| crystal | symmetry | case | theory | remark | result | experimental value |
|---|---|---|---|---|---|---|
| Zr₂TaS₆ | C2/m, monoclinic | sheet, 2-layer | r2SCAN | - | near-Fermi-level density of states (DOS, window half-width ≈ 0.2 eV) 0.333 states/eV per atom | - |
| Rb2MoCl4Br2 | I4/mmm | - | HSE06 | - | calculated band-gap energy 1.4 eV | - |
| HgZn₂SSe₂ | Pm, monoclinic | neutral zinc-site vacancy (V_Zn) (site 1 of 4), 24-atom supercell, referenced to the pure elements | r2SCAN+rVV10 | - | formation enthalpy 3.4 eV | - |
| silver fluoride (AgF) | P6₃/mmc, hexagonal | neutral silver-site vacancy (V_Ag), 36-atom supercell, F-rich conditions | PET-MAD-S 1.6 (machine-learned potential) | - | formation enthalpy -1.7 eV | - |
| Ni₃PtPd₃Al | C2/c, monoclinic | - | HSEsol | doubtful | net spin moment 0.4 μB per atom | - |
| yttrium oxyselenide (Y₂O₂Se) | I4/mmm, tetragonal | - | HSE06 | - | cell parameter a 3.813 Å; c 12.07 Å; calculated density 5.462 g cm⁻³; mean nearest-neighbour distance 2.427 Å; average distance from Y to its 4 nearest neighbors 2.209 Å | - |
| (100) Ta₇Mo surface | I4/mmm, tetragonal | t_film = 6.9 Å | PBEsol | - | surface energy γ 2.7 J/m^2 | - |
| V₃PtN | C2/m, monoclinic | - | PET-OMat-S (machine-learned potential) | - | Voigt–Reuss–Hill shear modulus 98.40 GPa; E_Hill 257.8 GPa; isotropic Poisson ratio (VRH) 0.310; longitudinal sound speed in the polycrystalline material 6.000 km s⁻¹; polycrystalline shear wave velocity 3.150 km s⁻¹; θD from elastic constants 456.6 K | - |
| Mg₂Cd₂S₃Te | P3m1, trigonal | antimony substitutional on tellurium (Sb_Te), 1/4 substitution | BEEF-vdW | doubtful: the moment doesn't fit the electron count, so bands are partly filled on this k-mesh | total spin magnetic moment of the cell 0.557 μ_B; maximum local spin moment 0.121 μ_B | - |
| (010) ScInGa₂N₄ surface | C2/m, monoclinic | t_film = 4.7 Å | LDA | - | workfunction 4.7 eV | - |
| In₂CrAlO₆ | R3, rhombohedral | - | OFR2 | - | calculated band-gap energy 1.2 eV | - |
| MnO2 | Fd-3m | neutral F interstitial, 24-atom cell | HSE06 | not the ground state | calculated max. energy gap near EF 2.248 eV; calculated HOMO-LUMO gap 2.248 eV; total spin magnetic moment of the cell 25 μ_B; maximum local spin moment 2.845 μ_B | undoped MnO2 (β): band gap = 0.26 eV (thermal gap from intrinsic conduction, intrinsic conductivity vs temperature) |
| (110) Fr₂TeS₂ surface | Cmc2₁, orthorhombic | t_film = 19.2 Å | HSE06 | - | conduction band minimum below the vacuum level 1.7 eV | - |
| Ag2CO3 | P-6 | Ge substituting for C (site 3 of 3), 1 in 6 | DD-r2SCANH | - | calculated max. energy gap near EF 2.740 eV; calculated HOMO-LUMO gap 2.740 eV | undoped Ag2CO3 (monoclinic, P21/m): band gap = 2.5 eV |
| Ti₅Te₄ | I4/m, tetragonal | platinum substitutional on titanium (Pt_Ti) (12-fold site), 1/15 substitution | SOGGA | doubtful: it includes the strain energy of another functional's geometry | energy of substitution 0.2 eV | - |
| CeAgCd₂ | Fm3̄m, cubic | neutral cerium-site vacancy (V_Ce), simulation box of 32 atoms | PBEsol+SOC | - | total spin magnetic moment of the cell 4.039 μ_B; maximum local spin moment 0.637 μ_B; maximum magnitude of the site-projected orbital moment 0.754 μ_B | - |
| Co₄PtNi₄ | I4/mmm, tetragonal | - | PET-OMat-S (machine-learned potential) | without LO-TO splitting | highest phonon wavenumber at q = 0 (without LO–TO splitting) 286 1/cm | - |
| Rh₂NiGa₃ | P4/mmm, tetragonal | tin substitutional on gallium (Sn_Ga) (14-fold site), 1/12 substitution | HSE06 | - | near-Fermi-level density of states (DOS, window half-width ≈ 0.4 eV) 0.307 states/eV per atom | - |
| (100) Ta₅Co surface | C2/m, monoclinic | t_film = 19.2 Å | r2SCAN | doubtful: it includes the strain energy of another functional's geometry | surface energy γ 3.1 J/m^2 | - |
| Sc₄SSe₅ | C2/m, monoclinic | - | r2SCAN | - | cell parameter a 16.61 Å; unit-cell parameter b 3.819 Å; c 7.735 Å | - |
| Co₂Ag₂Cu₃ | Cm, monoclinic | gold substitutional on silver (Au_Ag) (next to 4 Ag, 5 Co and 3 Cu), 1/10 substitution | r2SCAN | - | near-Fermi-level density of states (DOS, window half-width ≈ 0.4 eV) 0.519 states/eV per atom; spin polarization P close to the Fermi level -50.59 %; total spin magnetic moment of the cell 18.44 μ_B; maximum local spin moment 1.985 μ_B | - |
| CoNi₂CuAl₄ | R3̄m, rhombohedral | iron substitutional on nickel (Fe_Ni), 1/8 substitution | r2SCAN | - | near-Fermi-level density of states (DOS, window half-width ≈ 0.4 eV) 0.366 states/eV per atom | - |
| (001) Hf₄ZrC₅ surface | I4/m, tetragonal | t_film = 9.2 Å | HISS | - | near-Fermi-level density of states (DOS, window half-width ≈ 0.2 eV) 0.068 states/eV per atom | - |
| nickel gallate (NiGa₂O₄) | I4₁/amd, tetragonal | titanium substitutional on gallium (Ti_Ga), 1/8 substitution | PBEsol | - | near-Fermi-level density of states (DOS, window half-width ≈ 0.4 eV) 0.461 states/eV per atom; spin polarization P close to the Fermi level -99.93 %; total spin magnetic moment of the cell 7 μ_B; maximum local spin moment 1.400 μ_B | - |
| Co₈PdS₈ | I4/mmm, tetragonal | - | HSE06 | - | near-Fermi-level density of states (DOS, window half-width ≈ 0.4 eV) 0.356 states/eV per atom | - |
| Pt2AgCu4 | R3m | (11-20) surface, 5.4 Å film | r2SCAN | - | workfunction 4.6 eV | - |
| ZrNi₂Cu | I4/mmm, tetragonal | neutral zirconium antisite on the nickel site (Zr_Ni), 32-atom supercell, referenced to the pure elements | HSE06 | doubtful: it includes the strain energy of another functional's geometry | formation enthalpy 2.5 eV | - |
| TiPt₆Sn | P4/mmm, tetragonal | aluminum substitutional on tin (Al_Sn), 1/4 substitution | r2SCAN | - | energy of substitution -1.5 eV | - |
| CsInBr₂ | C2/c, monoclinic | - | HSE06 | - | calculated band-gap energy 3.0 eV | - |
| Sc₄C₂Bi | R3̄m, rhombohedral | germanium substitutional on bismuth (Ge_Bi), 1/4 substitution | optB88-vdW | doubtful: it includes the strain energy of another functional's geometry | energy of substitution -0.2 eV | - |
| CdZn4S2Te3 | Cm | neutral Zn vacancy (site 1 of 4), 30-atom cell, from the pure elements | r2SCAN+D3(BJ) | - | formation enthalpy 2.8 eV | - |
| CaZnSi₂N₄ | I4̄, tetragonal | - | MACE-MPA-0 (machine-learned potential) | - | elastic stiffness coefficient c44 126.6 GPa; isotropic Poisson ratio (VRH) 0.288; longitudinal sound speed in the polycrystalline material 8.235 km s⁻¹; polycrystalline shear wave velocity 4.490 km s⁻¹; θD from elastic constants 661.3 K | - |